Experiment gives Mg2SiO4 (forsterite, olivine, Pnma) a band gap of 8.8 eV (approximate). Within DD-r²SCANH, ringwoodite (magnesium orthosilicate) is found to have a calculated E_gap of 9.19 eV.
Within r2SCAN, tetragonal Mn₅Ga₂Al (#139) is found to have a V/N of 14.0 A^3/atom.
Within r2SCAN, cubic V₃Pd₂₅In₄ (#225) is found to have a modulus of elasticity in shear of 50 GPa and an elastic modulus (E) of 136 GPa.
Within r²SCAN+rVV10, SnGeF4 (Aem2) is found to have a modulus of elasticity in shear of 13 GPa and an elastic modulus (E) of 33 GPa.
tetragonal ordered In₂Se₂.₅S₀.₅ (#119) was studied in HSE06, where its calculated E_gap equals 0.69 eV.
Within r2SCAN, triclinic PdHf₇O₁₆ (#1) is found to have a ρ of 9.71 g/cm^3, an energy above the convex hull of competing phases of 38 meV atom⁻¹ and an atomization energy per atom of 7.27 eV/atom.
Within HSE06, monoclinic RuOsS₄ (#14) is found to have a calculated Eg^dir of 1.28 eV and a calculated E_gap with SO coupling of 0.74 eV.
The (112) surface of Sr4Sb2Te (I-42d) was studied in r²SCAN+rVV10 (remark: may be polar), where its γ_surf equals 0.71 J m-2.
LaCeNiCu2 (Cmcm) was studied in PBEsol (remark: the magnetic order is undecided), where its magnetic moment equals 0.03 μB/atom.
Within r2SCAN, a neutral Si vacancy in NiSi2 (Fm-3m) is found to have a neutral vacancy formation energy E_f for the highest-electronegativity element of 0.28 eV and a total magnetic moment difference (cell with one vacancy minus perfect cell) of 0.00 Bohr magnetons.
orthorhombic RbMgAlS₃ (#20) was studied in r²SCAN+rVV10, where its V/N equals 26.3 A^3/atom.
Measurements on Sn3O4 (phase not stated) find a band gap of 2.9 eV (approximate value). Within HSEsol, tetragonal tritin tetroxide (#135) is found to have a calculated E_gap of 2.37 eV.